Formula & Space group & Case & Theory & Remark & Result \\
\hline
4H-carborundum & - & Be–Mg defect pair (BeSi–MgSi), at two h-type Si lattice sites, spin moment 2 μB in the 0 charge state and 1 μB in the -1 charge state, the -1 state being metastable rather than the lowest-energy form & HSE06 + one-dimensional multiphonon theory & the spin is unsure; the carrier changes its orbital on the way; from an extrapolated curve; near or past the s-wave limit, so it only shows fast capture; such values missed their lab check badly, and real capture can be far faster & direct multiphonon capture cross-section at 300 K (hole capture at charge -1) 1.4e-14 cm²; direct multiphonon capture cross-section at 150 K (hole capture at charge -1) 2.3e-14 cm²; direct multiphonon capture cross-section at 450 K (hole capture at charge -1) 1.3e-14 cm²; direct multiphonon capture coefficient at 300 K (hole capture at charge -1) 1.3e-07 cm³/s; activation energy of the capture cross-section near 300 K (hole capture at charge -1) -0.01 eV \\
gaseous InMe(NMe2)2 & - & name: bis(dimethylamido)(methyl)indium & G0W0@ωB97X-D3(BJ)//ωB97X-D3(BJ) & not checked against measurements & binding energy of occupied level 14 (counted from the highest, with levels of like energy grouped) 21.7 eV; binding energy of occupied level 15 (counted from the highest, with levels of like energy grouped) 22.5 eV; binding energy of occupied level 16 (counted from the highest, with levels of like energy grouped) 23.8 eV; binding energy of occupied level 17 (counted from the highest, with levels of like energy grouped) 23.8 eV; binding energy of occupied level 18 (counted from the highest, with levels of like energy grouped) 27.0 eV \\
yttrium cobalt germanide YCoGe$_2$ & Cmcm & - & HSE06 & not checked against measurements; this method has a lower state, which isn't used & Fermi surface area summed over both spins 22.3 Å⁻²; mean Fermi velocity 7.58 ×10⁵ m/s; density of states at the Fermi level 0.326 states/(eV atom) \\
Cu substituting for Al at the coincidence interface of NiAl(110) with N-terminated wurtzite AlN(000-1) & - & one solute atom per 0.93 nm², matched at 8:11 surface cells, rotated by 12.4°, AlN strained by 3.7% and -2.7% & r2SCAN & this method missed its lab check; an idealized interface, with no sites tried inside the AlN; the conductor would break within itself first & Rice-Wang change in the work of separation per solute atom (negative if embrittling) (solute on the NiAl fracture surface) -0.08 eV; change in the work of separation per area (solute on the NiAl fracture surface) -0.01 J/m² \\
interstitial oxygen near the interface between amorphous ZrO$_2$ and the underlying amorphous Al$_2$O$_3$ & - & 5.3 Å from interface 1 on the a-ZrO$_2$ side, q = +2: 1 O + 2 Zr neighbours, q = -2: 3 Zr neighbours & TASK & one site in one model; not converged with the cell's size; its depth differs with its charge; the same calculation in HSE06 missed its lab check & effective correlation energy U (charge 0) 0.58 eV; effective correlation energy U (charge -1) -1.17 eV \\
F_S–V_S complex with both defects in the same S plane of free-standing monolayer 2H-WS$_2$ & - & - & r2SCAN+rVV10 & not checked against measurements & binding energy (positive if they attract) (between neutral defects) 0.22 eV \\
reaction Mo(CH2CHCH2)Cp(CO)2* → Mo(cyclo[CCHCHCHCH])(CH2CHCH2)(CO)2* + H* on Mo(321) precovered with 1.8 CH2CHCH2 per nm² & - & supercell area of 1.67 nm² & optB88-vdW//rev-vdW-DF2 & the same calculation in rev-vdW-DF2 missed its lab check on clean surfaces' barriers; the layer rearranges into a higher form than its reference, and a lower one may exist; an adsorbate's ring lies on the surface, and has nearly left its metal; the search may have missed a lower arrangement of the layer & activation barrier from the adsorbed reactant 1.04 eV \\
ligand-exchange pathway from BHCl$_2$ + AlH$_3$ to BH$_2$Cl + AlH$_2$Cl in the gas phase & - & - & ωB97X-D3(BJ) & - & Al-Cl distance (new bond in the second product) 2.10 Å; Al-Cl Mayer bond order (new bond in the second product) 1.18; Hirshfeld charge on the Al in the second product 0.52 e \\